{"formula": "BaMgY2O5", "sg": "Immm", "case": "(100) surface, 5.6 Å film", "xc": "SevenNet-0 (machine-learned potential)", "surface formation energy [J/m²]": 1.23}
{"formula": "Ge3HfPd3Sc2", "sg": "Amm2", "case": "(010) slab, 11.6 Å film", "xc": "HSE06", "remark": "doubtful: it includes the strain energy of another functional's geometry", "surface formation energy [J/m²]": 1.77}
{"formula": "CHf6N5", "sg": "Cmmm", "case": "(010) slab, 13.6 Å film", "xc": "r²SCAN", "surface formation energy [J/m²]": 1.51}
{"formula": "BiPtS", "sg": "P213", "case": "(001) slab, 9.4 Å film", "xc": "HSE06", "remark": "doubtful: it includes the strain energy of another functional's geometry", "surface formation energy [J/m²]": 0.37}
{"formula": "Au2Y3Zn3", "sg": "Cmcm", "case": "(110) slab, 8.1 Å film", "xc": "HSE06", "remark": "doubtful: it includes the strain energy of another functional's geometry", "surface formation energy [J/m²]": 1.28}
{"formula": "F6HgNaRb2", "sg": "I4/m", "case": "(100) slab, 9.2 Å film", "xc": "vdW-DF3-opt2", "remark": "doubtful: it includes the strain energy of another functional's geometry", "surface formation energy [J/m²]": 0.42}
{"formula": "PRhTa", "sg": "Pnma", "case": "(001) slab, 10.7 Å film", "xc": "HSE06", "remark": "doubtful: it includes the strain energy of another functional's geometry", "surface formation energy [J/m²]": 2.39}
{"formula": "HfSeTe", "sg": "F-43m", "case": "(110) slab, 11.0 Å film", "xc": "PBEsol", "surface formation energy [J/m²]": 0.44}
{"formula": "C8La", "sg": "P6/mmm", "case": "(10-11) slab, 6.3 Å film", "xc": "LDA", "remark": "doubtful: it includes the strain energy of another functional's geometry", "surface formation energy [J/m²]": 1.74}
{"formula": "Pb3Se5Sn2", "sg": "R-3m", "case": "(11-20) slab, 4.3 Å film", "xc": "PBEsol", "surface formation energy [J/m²]": 0.26}
{"formula": "ScHfCoZn", "sg": "P4mm", "case": "(110) surface, 9.0 Å film", "xc": "r²SCAN", "surface formation energy [J/m²]": 1.76}
{"formula": "Cu4Si", "sg": "I4/m", "case": "(110) surface, 4.0 Å film", "xc": "PET-OMat-S (machine-learned potential)", "surface formation energy [J/m²]": 1.66}
{"formula": "Ta6Zn7", "sg": "R-3m", "case": "(10-11) slab, 12.8 Å film", "xc": "HISS", "remark": "doubtful: it includes the strain energy of another functional's geometry", "surface formation energy [J/m²]": 2.72}
{"formula": "Pb3S3Se2Sn2", "sg": "I4mm", "case": "(110) slab, 8.9 Å film", "xc": "r²SCAN", "surface formation energy [J/m²]": 0.24}
{"formula": "In3S6Sc", "sg": "P21/m", "case": "(010) slab, 5.7 Å film", "xc": "PET-OMat-S (machine-learned potential)", "surface formation energy [J/m²]": 0.32}
{"formula": "Al2In3Sb5", "sg": "R3m", "case": "(11-20) slab, 4.5 Å film", "xc": "HSE06", "surface formation energy [J/m²]": 0.39}
{"formula": "Cu2O3", "sg": "Fdd2", "case": "(110) slab, 11.2 Å film", "xc": "PBEsol", "surface formation energy [J/m²]": 1.30}
{"formula": "CoFePt", "sg": "P-6m2", "case": "(11-20) slab, 6.1 Å film", "xc": "PBEsol", "surface formation energy [J/m²]": 2.22}
{"formula": "AgO2Sr", "sg": "C2/m", "case": "(110) slab, 20.0 Å film", "xc": "PBEsol", "surface formation energy [J/m²]": 1.34}
{"formula": "Ga3Ir2RhZr3", "sg": "P-62m", "case": "(10-10) slab, 12.4 Å film", "xc": "r²SCAN", "surface formation energy [J/m²]": 2.19}
{"formula": "Pb5Se2Te3", "sg": "Immm", "case": "(100) slab, 4.4 Å film", "xc": "HSE06", "remark": "doubtful: the cells may differ in a second way, such as a distortion that only some of them made, so their differences needn't come from the stated change", "surface formation energy [J/m²]": 0.17}
{"formula": "rock-salt TmAs", "sg": "Fm-3m", "case": "(110) surface, 6.1 Å film", "xc": "r²SCAN", "surface formation energy [J/m²]": 1.12}
{"formula": "Pd5Se", "sg": "C2/m", "case": "(100) surface, 3.8 Å film", "xc": "MACE-MPA-0 (machine-learned potential)", "surface formation energy [J/m²]": 1.32}
{"formula": "Ag3Cu", "sg": "P4/nmm", "case": "(100) slab, 4.3 Å film", "xc": "LDA", "remark": "doubtful: it includes the strain energy of another functional's geometry", "surface formation energy [J/m²]": 1.72}
{"formula": "Pb3S2Se", "sg": "Immm", "case": "(100) slab, 8.4 Å film", "xc": "SevenNet-0 (machine-learned potential)", "surface formation energy [J/m²]": 0.22}
{"formula": "Au3Ag2Sn3", "sg": "P63/mcm", "case": "(10-11) surface, 11.2 Å film", "xc": "PBEsol", "surface formation energy [J/m²]": 0.70}
{"formula": "CoNi", "sg": "Pnma", "case": "(010) slab, 7.9 Å film", "xc": "r²SCAN+rVV10", "remark": "doubtful: it includes the strain energy of another functional's geometry", "surface formation energy [J/m²]": 2.61}
{"formula": "BiInSe3", "sg": "Pnma", "case": "(001) slab, 13.5 Å film", "xc": "HSE03+SOC", "remark": "doubtful: it includes the strain energy of another functional's geometry", "surface formation energy [J/m²]": 0.05}
{"formula": "Ge2NpPd2", "sg": "I4/mmm", "case": "(100) slab, 6.2 Å film", "xc": "LDA", "surface formation energy [J/m²]": 1.67}
{"formula": "BaPRu", "sg": "P4/nmm", "case": "(101) slab, 14.9 Å film", "xc": "HSE06", "remark": "doubtful: it includes the strain energy of another functional's geometry", "surface formation energy [J/m²]": 0.94}
{"formula": "CMo2", "sg": "R-3m", "case": "(11-20) slab, 5.9 Å film", "xc": "HSE06", "remark": "doubtful: it includes the strain energy of another functional's geometry", "surface formation energy [J/m²]": 3.43}
{"formula": "RhV4", "sg": "C2/m", "case": "(010) slab, 4.1 Å film", "xc": "HSE06", "remark": "doubtful: it includes the strain energy of another functional's geometry", "surface formation energy [J/m²]": 2.71}